formula; space group; system; functional; remark; near-Fermi-level density of states (DOS, window half-width ≈ 0.4 eV) [states/eV per atom]
Al₄N₂PAs; P3m1; neutral lithium in an interstitial position, 32-atom cell; EV93; -; 0.125
dihafnium sulfide; P6₃/mmc; molybdenum substitutional on hafnium, 1 in 16; DFT-r2SCAN; -; 0.524
MgZrPd; P31m; neutral Pd vacancy (9-fold site), 27-atom cell; DFT-r2SCAN; doubtful: the average over energy may be far from the value at the Fermi level itself, and can even change the other way; 0.815
SrMg2Au; Cmcm; -; DFT-r2SCAN; -; 0.511